Calculated properties

When an interstitial Si atom in gallium nitride (defect charge of +2) is calculated with r²SCAN (remark: its structure depends on the supercell's size), the distance from Si to N (the nearest N) is 1.77 Å, the stretching force constant between Si and N (the nearest N) is 13.7 eV/Å², the distance from Si to N (the 2nd to 3rd nearest N) is 1.79 Å, the stretching force constant between Si and N (the 2nd to 3rd nearest N) is 12.2 eV/Å², the distance from Si to Ga (the nearest Ga) is 2.21 Å and the stretching force constant between Si and Ga (the nearest Ga) is 15.3 eV/Å².